First-principles data

r2SCAN predicts that an O atom (bonded to 2 Ga and 1 Zn; 3.58 Å from the defect) at interstitial H (charge -1; as a hydroxyl; nearest metals Ga at 2.4 Å, Zn at 2.5 Å, Zn at 2.5 Å, Zn at 2.7 Å and Ga at 2.7 Å) in amorphous In-Ga-Zn-O (In:Ga:Zn = 1:3:2) (remark: not checked against measurements; a learned potential made the glass; metals trap two of the electrons, and in HSE06 such forms are almost never as stable as charge +1; includes a lasting rearrangement of the glass; without the cell's charged background, about 0.2 eV higher per unit of positive charge; with the core hole its sign may differ) has an initial-state O 1s binding-energy shift (relative to its element's mean in the defect-free film) of -0.14 eV and an initial-state O 1s binding-energy shift (relative to the same atom without the defect) of 0.11 eV.
r2SCAN gives an O atom (bonded to 1 Ga and 2 Zn; to 2 Ga and 1 Zn without the defect; 3.58 Å from the defect) at an O vacancy holding one H (charge -1; as H on metal; the missing O was bonded to 2 Ga and 1 Zn; nearest metals Ga at 1.7 Å, Ga at 1.8 Å, Zn at 3.1 Å, Zn at 3.3 Å and In at 3.4 Å) in amorphous InGaZnO4 of low density (5.24 g/cm³) (remark: not checked against measurements; a learned potential made the glass; metals trap two of the electrons, and in HSE06 such forms are almost never as stable as charge +1; without the cell's charged background, about 0.2 eV higher per unit of positive charge; with the core hole its sign may differ) an initial-state O 1s binding-energy shift (relative to its element's mean in the defect-free film) of -0.25 eV and an initial-state O 1s binding-energy shift (relative to the same atom without the defect) of -0.23 eV.
r2SCAN predicts that an O atom (bonded to 2 In, 1 Ga and 1 Zn; 3.58 Å from the defect) at an O vacancy holding one H (charge -1; as H on metal; the missing O was bonded to 3 In and 1 Zn; nearest metals Zn at 1.9 Å, In at 2.2 Å, In at 2.2 Å, In at 2.8 Å and Zn at 3.5 Å) in amorphous In-Ga-Zn oxide (In:Ga:Zn = 2:1:1) (remark: not checked against measurements; a learned potential made the glass; it may ionize in a larger cell; metals trap two of the electrons, and in HSE06 such forms are almost never as stable as charge +1; without the cell's charged background, about 0.2 eV higher per unit of positive charge; with the core hole its sign may differ) has an initial-state O 1s binding-energy shift (relative to its element's mean in the defect-free film) of 0.28 eV and an initial-state O 1s binding-energy shift (relative to the same atom without the defect) of 0.05 eV.
r2SCAN predicts that an O atom (bonded to 1 Ga and 2 Zn; 3.94 Å from the defect) at an O vacancy holding one H (charge +1; as H on metal; the missing O was bonded to 1 Ga and 2 Zn; nearest metals Ga at 1.9 Å, Zn at 2.0 Å, Zn at 2.6 Å, Zn at 2.8 Å and Zn at 2.9 Å) in a-GaZnO (Ga:Zn = 1:5) (remark: not checked against measurements; a learned potential made the glass; includes a lasting rearrangement of the glass; without the cell's charged background, about 0.2 eV higher per unit of positive charge; with the core hole its sign may differ) has an initial-state O 1s binding-energy shift (relative to its element's mean in the defect-free film) of -0.47 eV and an initial-state O 1s binding-energy shift (relative to the same atom without the defect) of -0.01 eV.
r2SCAN gives an O atom (bonded to 3 In; 3.09 Å from the defect) at an O vacancy holding one H (charge +1; as H on metal; the missing O was bonded to 3 In and 1 Zn; nearest metals Zn at 1.9 Å, In at 2.1 Å, In at 2.2 Å, In at 2.4 Å and In at 3.6 Å) in amorphous In-Ga-Zn-O (In:Ga:Zn = 4:1:1) (remark: not checked against measurements; a learned potential made the glass; without the cell's charged background, about 0.2 eV higher per unit of positive charge; with the core hole its sign may differ) an initial-state O 1s binding-energy shift (relative to its element's mean in the defect-free film) of -0.28 eV and an initial-state O 1s binding-energy shift (relative to the same atom without the defect) of 0.13 eV.
r2SCAN gives an O atom (bonded to 3 Ga; 3.90 Å from the defect) at interstitial H (charge -1; as a hydroxyl; nearest metals Ga at 2.5 Å, Ga at 2.6 Å, Ga at 2.6 Å, Ga at 2.7 Å and Ga at 3.0 Å) in Ga2O3 in the amorphous phase (remark: not checked against measurements; a learned potential made the glass; metals trap two of the electrons, and in HSE06 such forms are almost never as stable as charge +1; without the cell's charged background, about 0.2 eV higher per unit of positive charge; with the core hole its sign may differ) an initial-state O 1s binding-energy shift (relative to its element's mean in the defect-free film) of -0.40 eV and an initial-state O 1s binding-energy shift (relative to the same atom without the defect) of -0.19 eV.
r2SCAN predicts that an O atom (bonded to 4 Zn; 3.29 Å from the defect) at interstitial H (charge +1; as a hydroxyl; nearest metals Zn at 2.5 Å, Zn at 2.5 Å, Zn at 2.6 Å, Zn at 2.7 Å and Ga at 3.2 Å) in amorphous In-Ga-Zn-O (In:Ga:Zn = 1:1:4) (remark: not checked against measurements; a learned potential made the glass; without the cell's charged background, about 0.2 eV higher per unit of positive charge; with the core hole its sign may differ) has an initial-state O 1s binding-energy shift (relative to its element's mean in the defect-free film) of 0.12 eV and an initial-state O 1s binding-energy shift (relative to the same atom without the defect) of 0.12 eV.
r2SCAN predicts that an O atom (bonded to 2 In and 2 Zn; 3.00 Å from the defect) at interstitial H (charge -1; as H on metal; nearest metals In at 1.7 Å, Zn at 2.4 Å, Zn at 2.4 Å, Zn at 2.5 Å and In at 2.8 Å) in amorphous In-Ga-Zn-O (In:Ga:Zn = 3:1:2) (remark: not checked against measurements; a learned potential made the glass; usually not the lowest form at this charge; without the cell's charged background, about 0.2 eV higher per unit of positive charge; with the core hole its sign may differ) has an initial-state O 1s binding-energy shift (relative to its element's mean in the defect-free film) of 0.01 eV and an initial-state O 1s binding-energy shift (relative to the same atom without the defect) of -0.07 eV.
r2SCAN gives an O atom (bonded to 2 In and 2 Zn; to 3 In and 2 Zn without the defect; 2.79 Å from the defect) at an O vacancy holding one H (charge -1; as H on metal; the missing O was bonded to 3 In and 1 Zn; nearest metals In at 1.7 Å, Zn at 2.0 Å, Zn at 2.2 Å, Zn at 2.7 Å and Zn at 3.0 Å) in a-InZnO (In:Zn = 1:3) (remark: not checked against measurements; a learned potential made the glass; it may ionize in a larger cell; metals trap two of the electrons, and in HSE06 such forms are almost never as stable as charge +1; without the cell's charged background, about 0.2 eV higher per unit of positive charge; with the core hole its sign may differ) an initial-state O 1s binding-energy shift (relative to its element's mean in the defect-free film) of 0.04 eV and an initial-state O 1s binding-energy shift (relative to the same atom without the defect) of 0.10 eV.
r2SCAN predicts that an O atom (bonded to 2 In and 1 Ga; 2.78 Å from the defect) at an O vacancy holding two H (charge 0; as two H on metals; the missing O was bonded to 4 Ga; nearest metals Ga at 1.6 Å, Ga at 2.1 Å, Ga at 2.3 Å, Ga at 2.3 Å and Ga at 3.2 Å) in amorphous In-Ga oxide (In:Ga = 1:2) (remark: not checked against measurements; a learned potential made the glass; with the core hole its sign may differ) has an initial-state O 1s binding-energy shift (relative to its element's mean in the defect-free film) of -0.12 eV and an initial-state O 1s binding-energy shift (relative to the same atom without the defect) of -0.10 eV.
r2SCAN predicts that an O atom (bonded to 1 Ga and 2 Zn; to 1 Ga and 3 Zn without the defect; 2.38 Å from the defect) at an O vacancy (charge 0; the missing O was bonded to 2 Ga and 2 Zn; nearest metals Ga at 1.4 Å, Ga at 1.6 Å, Zn at 2.1 Å, Zn at 2.5 Å and Zn at 3.3 Å) in amorphous In-Ga-Zn-O (In:Ga:Zn = 1:3:6) (remark: not checked against measurements; a learned potential made the glass; with the core hole its sign may differ) has an initial-state O 1s binding-energy shift (relative to its element's mean in the defect-free film) of -0.50 eV and an initial-state O 1s binding-energy shift (relative to the same atom without the defect) of -0.01 eV.
r2SCAN gives an O atom (bonded to 4 In; to 3 In without the defect; 2.67 Å from the defect) at an O vacancy holding two H (charge 0; as two H on metals; the missing O was bonded to 4 In; nearest metals In at 2.1 Å, In at 2.2 Å, In at 2.3 Å, In at 2.3 Å and In at 3.4 Å) in amorphous In-Ga-Zn-O (In:Ga:Zn = 10:1:1) (remark: not checked against measurements; a learned potential made the glass; with the core hole its sign may differ) an initial-state O 1s binding-energy shift (relative to its element's mean in the defect-free film) of -0.12 eV and an initial-state O 1s binding-energy shift (relative to the same atom without the defect) of 0.01 eV.
r2SCAN gives an O atom (bonded to 1 In and 3 Zn; 3.72 Å from the defect) at an O vacancy (charge 0; the missing O was bonded to 3 In and 1 Zn; nearest metals In at 1.2 Å, Zn at 2.1 Å, In at 2.3 Å, In at 3.1 Å and In at 3.2 Å) in a-InZnO (In:Zn = 1:2) (remark: not checked against measurements; a learned potential made the glass; the structure isn't a minimum in HSE06; with the core hole its sign may differ) an initial-state O 1s binding-energy shift (relative to its element's mean in the defect-free film) of 0.22 eV and an initial-state O 1s binding-energy shift (relative to the same atom without the defect) of 0.07 eV.
r2SCAN gives an O atom (bonded to 1 In, 1 Ga and 1 Zn; 2.08 Å from the defect) at an O vacancy holding two H (charge +2; as one H on metal and a hydroxyl; the missing O was bonded to 2 In, 1 Ga and 1 Zn; nearest metals Ga at 1.8 Å, In at 2.2 Å, Zn at 2.5 Å, In at 2.5 Å and In at 3.6 Å) in amorphous In-Ga-Zn-O (In:Ga:Zn = 2:3:1) (remark: not checked against measurements; a learned potential made the glass; without the cell's charged background, about 0.2 eV higher per unit of positive charge; with the core hole its sign may differ) an initial-state O 1s binding-energy shift (relative to its element's mean in the defect-free film) of 0.48 eV and an initial-state O 1s binding-energy shift (relative to the same atom without the defect) of 0.93 eV.
r2SCAN gives an O atom (bonded to 2 In and 1 Zn; 3.91 Å from the defect) at interstitial H (charge -1; as H on metal; nearest metals In at 1.8 Å, Ga at 2.0 Å, Ga at 2.6 Å, Zn at 2.8 Å and In at 3.4 Å) in amorphous In-Ga-Zn-O (In:Ga:Zn = 5:1:3) (remark: not checked against measurements; a learned potential made the glass; usually not the lowest form at this charge; without the cell's charged background, about 0.2 eV higher per unit of positive charge; with the core hole its sign may differ) an initial-state O 1s binding-energy shift (relative to its element's mean in the defect-free film) of -0.13 eV and an initial-state O 1s binding-energy shift (relative to the same atom without the defect) of -0.07 eV.
r2SCAN gives an O atom (bonded to 1 In and 3 Zn; 3.33 Å from the defect) at an O vacancy holding one H (charge +1; as H on metal; the missing O was bonded to 3 In and 1 Zn; nearest metals Zn at 2.2 Å, In at 2.2 Å, In at 2.3 Å, In at 2.3 Å and Zn at 3.4 Å) in a-InZnO (In:Zn = 2:1) (remark: not checked against measurements; a learned potential made the glass; without the cell's charged background, about 0.2 eV higher per unit of positive charge; with the core hole its sign may differ) an initial-state O 1s binding-energy shift (relative to its element's mean in the defect-free film) of 0.18 eV and an initial-state O 1s binding-energy shift (relative to the same atom without the defect) of -0.06 eV.